Calculations on MgPtTaO6 (P4_2nm) with r2SCAN meta-GGA yield a volume magnetization μ_0M of 0.12 T and a spin polarization at the Fermi level of -79 %. With r2SCAN meta-GGA, we obtain for CaMg2AgAu4 (R-3m) a product of resistivity and electron mean free path along the least favourable axis of 19.6 ×10⁻¹⁶ Ω m². With r2SCAN+U, we obtain for SrAg2NiF6 (P2_1/c) a Ni local moment of 1.75 Bohr magnetons. With r2SCAN meta-GGA, we obtain for ZnMnSnSe4 (Imma) a stiffness matrix element C44 of 37.2 GPa, a stiffness matrix element C55 of 33.7 GPa and a stiffness matrix element C66 of 15.5 GPa. With r2SCAN+U, we obtain for Na3FeIn2O6 (C2/m) a hole effective mass at 2 degrees from the crystallographic a direction of 2.5 m₀, a b-axis hole effective mass of 5.1 m₀ and a valence-band hole effective mass at an angle of 2° to the reciprocal axis c* of 31 m₀. Calculations on La4AuC (C2/c) with r2SCAN meta-GGA yield a heat of formation of -0.34 eV/atom. Calculations on ThCoGe (Cmcm) with r2SCAN meta-GGA yield a plasma frequency of 2.74 eV, an RMS Fermi velocity of 3.04 ×10⁵ m/s, an electrical resistivity times electron MFP of 21.1 ×10⁻¹⁶ Ω m², a lowest plasma frequency ω_p of 2.53 eV, a largest principal value of ω_p of 2.90 eV and a resistivity–mean free path product along the best axis of 19.5 ×10⁻¹⁶ Ω m². With r2SCAN meta-GGA, we obtain for MgZr(PO4)2·4H2O (P-1) a VB1–VB2 splitting of 0.01 eV.